First-principles data

Within rev-vdW-DF2//r2SCAN+rVV10, the etch step (*O)3Si(OCH3) + HF(g) → (*O)3SiF + CH3OH(g) (HF replacing OCH3) on α-cristobalite SiO2(101) with 4.9 OCH3 per nm² (1.63 nm² cell) (remark: r2SCAN+rVV10 missed its lab check on barriers) is found to have an activation barrier relative to the adsorbed reactants of 1.13 eV, a ΔE‡ measured from the separated reactants of 0.66 eV and a ΔE‡_rev (adsorbed products → TS) of 1.27 eV.